Task: estimate the DD-PBE0 on HSE06 geometries result for the Cl–vacancy complex (Cl<sub>O</sub>–V<sub>O</sub>) in m-zirconium dioxide (charge -2, spin 1/2, on the O site with 4 Zr at a mean 2.21 Å and the O site with 3 Zr at a mean 2.09 Å, about C1 symmetry, nucleus: Zr with 6 O at 2.08 to 2.28 Å, 3.28 Å from the atom with the most spin) (remark: not checked against measurements).
Answer: quadrupole interaction constant eQV_zz/h for zirconium-91 19.2 MHz

Task: estimate the PBEsol on HSE06 geometries result for F on O's site next to interstitial H in HfZrO4 (Pc) (polar orthorhombic phase, Hf and Zr in alternate (001) planes, charge -1, spin 1/2, on the O site with 1 Hf and 2 Zr at a mean 2.11 Å, about C1 symmetry, nucleus: Zr with 6 O at 2.12 to 2.48 Å, 1 F at 2.15 Å and 1 H at 2.16 Å, with the most spin) (remark: not checked against measurements; this charge is never the stable one).
Answer: quadrupole interaction constant eQV_zz/h for zirconium-91 31.7 MHz